* BiPd6Ba2 in C2/m: r2SCAN total DOS at the Fermi energy calculated with SOC 0.53 per eV per atom